compound  symmetry  system  method  remark  result
PdS₂Se₄Ta₂  #8  -  PBEsol  -  density of states N(E) averaged over approximately E_F ± 0.2 eV 0.146 states/eV per atom
Bi₂STe₂  #160  2D sheet, 1-layer  LDA  doubtful  CBM depth below vacuum 4.29 eV
Cu₂Ge₂Sr  #139  (100) surface plane, 4.2 Å thick layer  PBE  -  electron work function 3.64 eV
AgPb  #221  (110) surface plane, 15.5 Å thick layer  PBE  -  electron work function 3.97 eV